Calculated properties

* Ga1 Sc1 Ta1 [No. 129]: HSE06 hybrid DFT calculated band gap 0.00 eV
* Al1 H1 O3 Sr2 [No. 107], (110) plane strained biaxially by -3%: DFT (PBEsol) lowest optical phonon at the zone centre (negative if imaginary) 128.8 cm⁻¹, mean electronic relative permittivity 3.933, long-wavelength refractive index (mean over directions) 1.983
* Al2 Ba2 Ga2 S1 Se7 [No. 8]: DFT (PBEsol) mean electronic relative permittivity 5.857, long-wavelength refractive index (mean over directions) 2.420
* Ag1 C1 N1 O1 [No. 11]: rVV10 lowest optical phonon at the zone centre (negative if imaginary) 37.91 cm⁻¹
* ZrNi2Cd3 [P6/mmm]: DFT (PBEsol) volume 17.3 Å³/atom
* Ca1 Cs1 I6 La1 [No. 149]: r2SCAN meta-GGA (remark: doubtful: two programs disagree under PBEsol) hole mass (harmonic mean over directions) 3.373 m_e
* 3R-MoTe2 [No. 160]: DFT-LDA calculated band gap 0.67 eV; vs experiment: MoTe2 (phase not stated): band gap 1.0 eV (bulk)
* As2 Hg1 [No. 33]: HSE06 hybrid DFT elastic Debye temperature 203.6 K
* Al3N2Sb [I-4m2]: DFT-LDA volume 15.3 Å³/atom
* Hg6 Se5 Te1 [No. 156]: r2SCAN meta-GGA lowest optical phonon at the zone centre (negative if imaginary) 14.36 cm⁻¹
* Mo2 S5 Te1 W1 [No. 156], (0001) plane strained biaxially by +1%: rVV10 lowest optical phonon at the zone centre (negative if imaginary) 21.81 cm⁻¹
* Cu1 Sb1 Se1 [No. 62]: r2SCAN+SOC (remark: doubtful: it includes the strain energy of another functional's geometry) energy of formation -0.16 eV/atom
* Ba5 O15 Ta4 [No. 164], (0001) plane strained biaxially by +1%: DFT (PBEsol) static permittivity 47.8; vs experiment: unstrained Ba5 O15 Ta4 (P-3m1): static permittivity 30 (ceramic, microwave frequency)
* Ge2 La1 O10 Sc2 Y1 [No. 5]: HSE06+BSE refractive index at 589 nm with excitons 2.039
* infinite-layer CaCuO2, (110) plane strained biaxially by +0.8%: MS2 volume 11.8 Å³/atom
* Ba2 Hf1 S2 Se2 [No. 139]: PET-OMat-S (machine-learned potential) energy of formation -1.89 eV/atom
* AuCu3O2 [P2]: MACE-MPA-0 (machine-learned potential) volume 14.2 Å³/atom
* As1 Ga2 Sb1 [No. 156], under 2 GPa pressure: r2SCAN meta-GGA volume 25.0 Å³/atom
* Mg5 S3 Se2 [No. 8], (001)-plane biaxial strain: +2.4%, cell clamped out of plane: r2SCAN meta-GGA (remark: without LO-TO splitting) top optical phonon 346 cm-1
* Ge1 S1 Se1 Sn1 [No. 59]: optB88-vdW lowest optical phonon at the zone centre (negative if imaginary) -81.09 cm⁻¹
* Cd3 Hg1 S1 Te4 Zn1 [No. 8]: DFT (PBEsol) energy of formation -0.36 eV/atom
* Al1 Si2 Y2 [No. 71], (001) plane strained biaxially by +1%: HISS lowest optical phonon at the zone centre (negative if imaginary) 143.6 cm⁻¹
* Cd3SnS4 [P4/mmm]: DFT (PBEsol) calculated band gap 0.00 eV
* AlB2-type HfB2 [No. 191], [11-20] axis strained by +3%, remaining dimensions unchanged: HSE06 hybrid DFT density of states within about 0.2 eV of the Fermi level 0.091 states/eV per atom, energy relative to the unstrained cell 16.58 meV/atom, uniaxial stress, positive in tension 17.45 GPa
* Ba1 Ca1 F6 Sr1 [No. 44]: DD-RSH-CAM calculated smallest direct gap 12.80 eV
* 3R-AgInO2, [1-100] axis strained by +2.4%, remaining dimensions unchanged: optB86b-vdW calculated band gap 0.23 eV; vs experiment: unstrained AgInO2 (R-3m): band gap 2.0 eV
* Ag6 Ir1 Sc1 [No. 225], in the unit cell of ScIrRh6: r2SCAN meta-GGA phonon-limited resistivity at 300 K 33.8 μΩ cm
* Al3 Au1 Ca3 Si2 [No. 189]: DFT (PBEsol) shear modulus (Hill average) 59.15 GPa, Young's modulus (Hill average) 140.0 GPa, elastic constant C11 139.3 GPa, elastic constant C12 35.90 GPa, elastic constant C13 40.19 GPa, elastic constant C33 153.4 GPa
* thortveitite-type Ca2As2O7: mBEEF energy of formation -2.37 eV/atom
* Ge1 Pt2 Sn1 Ti2 [No. 160]: rSCAN volume 18.6 Å³/atom
* Hg1 Mg2 S5 Zn2 [No. 119], under 1.5 GPa pressure: r2SCAN meta-GGA lowest optical phonon at the zone centre (negative if imaginary) 28.13 cm⁻¹, mean electronic relative permittivity 5.145, long-wavelength refractive index (mean over directions) 2.268, birefringence (extraordinary less ordinary index) -0.059
* Hf3MoC4 [Pm-3m]: HSE06 hybrid DFT calculated band gap 0.00 eV